First-principles data

We ran r2SCAN meta-GGA on Sr2Pd3Cu (R-3m) and found that its λ_dip (reflectance) is 720 nm and its reflectivity at the bottom of the spectral dip is 48 %. We ran r2SCAN meta-GGA on Ti4Ni3Pd (R-3m) and found that its λ_dip (reflectance) is 610 nm and its reflectivity at the bottom of the spectral dip is 39 %. We ran r2SCAN+rVV10 on Y6SnSe5 (C2/m) and found that its λ_dip (reflectance) is 670 nm and its reflectivity at the bottom of the spectral dip is 20 %. We ran r2SCAN meta-GGA on La2Pt2Sn (P4/mbm) and found that its λ_dip (reflectance) is 610 nm and its reflectivity at the bottom of the spectral dip is 42 %. We ran r2SCAN+rVV10 on Ba2CuS3 (Immm) and found that its λ_dip (reflectance) is 720 nm and its reflectivity at the bottom of the spectral dip is 15 %. When BaCu2GaGe (P4/nmm) is calculated with r2SCAN meta-GGA, the λ_dip (reflectance) is 440 nm and the reflectivity at the bottom of the spectral dip is 32 %. We ran r2SCAN meta-GGA on ZrRh4Zn2Ge (P4/mmm) and found that its λ_dip (reflectance) is 670 nm and its reflectivity at the bottom of the spectral dip is 48 %. We ran r2SCAN meta-GGA on SrRuPdGe2 (I-4m2) and found that its λ_dip (reflectance) is 550 nm and its reflectivity at the bottom of the spectral dip is 43 %. When Y2Pt4InAl (P-3m1) is calculated with r2SCAN meta-GGA, the λ_dip (reflectance) is 410 nm and the reflectivity at the bottom of the spectral dip is 38 %. We ran r2SCAN meta-GGA on Sr2TaIr4Ge3 (P-4m2) and found that its λ_dip (reflectance) is 520 nm and its reflectivity at the bottom of the spectral dip is 37 %. When HfMoN (P4/nmm) is calculated with r2SCAN meta-GGA, the λ_dip (reflectance) is 560 nm and the reflectivity at the bottom of the spectral dip is 38 %. When Ni10GeB3 (Fm-3m) is calculated with r2SCAN meta-GGA, the λ_dip (reflectance) is 450 nm and the reflectivity at the bottom of the spectral dip is 45 %. When Sr2Pd6Ge (P-3m1) is calculated with r2SCAN meta-GGA, the λ_dip (reflectance) is 420 nm and the reflectivity at the bottom of the spectral dip is 45 %. When Hf3TiAs2P2 (P3m1) is calculated with r2SCAN meta-GGA, the λ_dip (reflectance) is 400 nm and the reflectivity at the bottom of the spectral dip is 41 %. We ran r2SCAN+rVV10 on Ba2IrZnN (P4/mmm) and found that its λ_dip (reflectance) is 650 nm and its reflectivity at the bottom of the spectral dip is 45 %. We ran r2SCAN meta-GGA on Cu2HfIn (P63/mmc) and found that its λ_dip (reflectance) is 420 nm and its reflectivity at the bottom of the spectral dip is 44 %. When Sc2AsO2 (I4/mmm) is calculated with r2SCAN meta-GGA, the λ_dip (reflectance) is 540 nm and the reflectivity at the bottom of the spectral dip is 9 %. We ran r2SCAN meta-GGA on Sc3NiRh2Ga3 (P-62m) and found that its λ_dip (reflectance) is 640 nm and its reflectivity at the bottom of the spectral dip is 45 %. When Y2Pd2In (Immm) is calculated with r2SCAN meta-GGA, the λ_dip (reflectance) is 400 nm and the reflectivity at the bottom of the spectral dip is 34 %. We ran r2SCAN meta-GGA on HfNiSb (F-43m) and found that its λ_dip (reflectance) is 720 nm and its reflectivity at the bottom of the spectral dip is 27 %. We ran r2SCAN meta-GGA on Mg8Au2In3 (Cmmm) and found that its λ_dip (reflectance) is 490 nm and its reflectivity at the bottom of the spectral dip is 62 %. When IrO3 (R-3c) is calculated with r2SCAN meta-GGA, the λ_dip (reflectance) is 600 nm and the reflectivity at the bottom of the spectral dip is 39 %. When Ba3MgIn2 (P4/mmm) is calculated with r2SCAN meta-GGA, the λ_dip (reflectance) is 400 nm and the reflectivity at the bottom of the spectral dip is 45 %. We ran r2SCAN meta-GGA on TiPdP (P-62m) and found that its λ_dip (reflectance) is 700 nm and its reflectivity at the bottom of the spectral dip is 48 %.